At the LDA level, a (100) film of CaAl2Te4 (about 12 Å thick (on the ordered crystal's own axes), with S for the outermost Te) shows a computed direct band gap of 1.946 eV.
At the mTASK level, the (100) ordered Ga₀.₅Al₀.₅As₀.₅Sb₀.₅ surface (space group Pmm2, #25) (10.5 Å film) shows a computed direct band gap of 1.559 eV.
At the PBEsol level, the (010) HgAg₂GeSeTe₃ surface (space group Cm, #8) (8.9 Å film) shows a computed direct band gap of 0.891 eV.
According to SCAN, the (001) MgK₂GeSe₄ surface (space group I4̄2m, #121) (10.0 Å film) has a computed direct band gap of 0.758 eV.